MoP in P-6m2, free-standing 0.8 nm thick (0001) film, 5 atomic layers, both faces Mo-terminated, with 5.5 Cl atoms/nm² adsorbed in an ordered layer on the top face, 300 K, current along [1-100] by PBEsol on rescaled r2SCAN geometries (remark: not checked against measurements; the adsorbed atoms are so close that they probably repel and overlap; for the clean film: functionals differ widely on its moments) => ballistic conductance normalised by that of the bare film for the same transport direction 0.708
Ir in Fm-3m, free-standing 1.09 nm thick (110) film, 8 atomic layers, with 9.5 Cl atoms/nm² adsorbed in an ordered layer on the top face, 300 K, current along [1-10] by PBEsol + non-self-consistent spin-orbit coupling on rescaled r2SCAN geometries (remark: not checked against measurements; functionals differ widely on its moments; the adsorbed atoms are so close that they probably repel and overlap; for the clean film: a lower magnetic state may have been missed) => ballistic conductance normalised by that of the bare film for the same transport direction 1.00
Rh in Fm-3m, free-standing 0.76 nm thick (100) film, 4 atomic layers, with 6.9 O atoms/nm² adsorbed in an ordered layer on the top face, 300 K, current along [001] by RPBE on rescaled r2SCAN geometries (remark: not checked against measurements; for the clean film: functionals differ widely on its moments) => ballistic conductance normalised by that of the bare film for the same transport direction 0.688
niobium arsenide in I41md, freestanding 0.69-nm-thick (100)-oriented thin film, thickness: 4 atomic layers, top-side adsorbate: ordered H at 2.4 atoms/nm², temperature: 300 K, transport direction: [010] by PBEsol + non-self-consistent spin-orbit coupling on rescaled r2SCAN geometries (remark: not checked against measurements; a slightly lower magnetic state may exist; for the clean film: a slightly lower magnetic state may exist) => ballistic conductance normalised by that of the bare film for the same transport direction 0.801
molybdenum disilicide in I4/mmm, freestanding 0.78-nm-thick (001)-oriented thin film, 6 atomic layers, Si termination top and bottom, bulk-truncated d_12(Si–Mo) = 1.29 Å, ordered H adatoms (9.7 nm⁻²) on the top face only, 300 K, I ∥ [110] by RPBE on rescaled r2SCAN geometries (remark: not checked against measurements; for the clean film: very sensitive to the Fermi level) => ballistic conductance normalised by that of the bare film for the same transport direction 1.91
molybdenum in Im-3m, freestanding 1.1-nm-thick (100)-oriented thin film, thickness: 7 atomic layers, top-side adsorbate: ordered H at 10.1 atoms/nm², temperature: 300 K, transport direction: [001] by r2SCAN meta-GGA (remark: not checked against measurements; for the clean film: magnetic here, unlike the bulk, perhaps spuriously; for the clean film: functionals differ widely on its moments) => ballistic conductance normalised by that of the bare film for the same transport direction 1.03
NiAl in Pm-3m, free-standing 0.72 nm thick (100) film, 5 atomic layers, both faces Al-terminated, with 6.1 F atoms/nm² adsorbed in an ordered layer on the top face, 300 K, current along [011] by RPBE on rescaled r2SCAN geometries (remark: not checked against measurements; for the clean film: a slightly lower magnetic state may exist) => ballistic conductance normalised by that of the bare film for the same transport direction 0.664
titanium disilicide in Fddd, freestanding 1.07-nm-thick (001)-oriented thin film, axes chosen so that a < b < c, 5-atomic-layer slab, ordered oxygen overlayer on the upper surface, coverage 5.1 atoms nm⁻², 300 K, current in the [100] direction by PBEsol on rescaled r2SCAN geometries (remark: not checked against measurements; for the clean film: functionals differ widely on its moments) => ballistic conductance normalised by that of the bare film for the same transport direction 0.951
CoSi in P213, free-standing 0.66 nm thick (100) film, 12 atomic layers, both faces Co/Si-terminated and cut 0.87 Å above the next Co/Si layer, with 5.2 H atoms/nm² adsorbed in an ordered layer on the top face, 300 K, current along the more conductive in-plane <100> axis by r2SCAN meta-GGA (remark: not checked against measurements; magnetic here, unlike the bulk, perhaps spuriously; for the clean film: functionals differ widely on its moments) => ballistic conductance normalised by that of the bare film for the same transport direction 0.682